First-principles data

Mn2Cl2BrI in Cm, no. 8, parallel spin alignment by B3PW91 → calculated band-gap energy 3.02 eV
Zr2SOH2Br2 in Pm, no. 6, applied [100]–[010] shear of +1.2% by HSE06+D3 → onset of the high-absorption region (α ≥ 10/μm) 3.689 eV, reflectance at 589 nm 18.06 %, refractive index n (λ = 589 nm) 2.478, imaginary part of the refractive index at 589 nm 0.000, refractive index n (λ = 193 nm) 2.589, imaginary part of the refractive index at 193 nm 1.529
okayamalite (Ca2B2SiO7) by DFT-r2SCAN → formation energy -3.11 eV/atom
NbTaK2O6 in Cm, no. 8, +2% axial strain along [001] at fixed cross-section by DFT-HSE06 (remark: doubtful) → hole effective mass (harmonic mean over directions) 1.630 mₑ
Pb3Se4 in C2/m by DFT-r2SCAN → formation energy -0.42 eV/atom
Ta2Ir in I4/mmm by DFT-PBEsol → mean atomic volume 16.5 Å3/atom
Sr4Ba2N3H3 in C2/m, no. 12, (010) plane strained biaxially by +1% by DFT-r2SCAN → strain energy 0.997 meV per atom, average in-plane normal stress (+ tensile, − compressive) 0.763 GPa
Zn3SiSe2F6 in P-3m1, no. 164 by SevenNet-l3i5+D3(BJ) (machine-learned potential) → wavenumber of the lowest-lying optical phonon at the Brillouin zone centre (negative if imaginary) -97.40 cm-1
Bi3RuMn2O9 in C2/m by BEEF-vdW → DOS within ~0.4 eV of EF 0.323 states/eV per atom, spin polarisation of the electronic states near the Fermi level -1.67 %, largest single-site spin moment (m_max) 3.641 μ_B
C6H4S4 in P21/c, no. 14, at p = 3 GPa by r²SCAN+D3(BJ) → longest center-to-vertex distance in the C coordination polyhedron 1.347 angstrom, ΔV/V -13.34 %
NiRh2Cs2S4 in Fmmm, no. 69 by DFT-r2SCAN (remark: doubtful: the gap is so narrow that the bands may be crossed or inverted) → calculated band-gap energy 0.10 eV
Hf2TiSe4Te2 in Cm by r²SCAN+rVV10 → DOS within ~0.2 eV of EF 0.203 states/eV per atom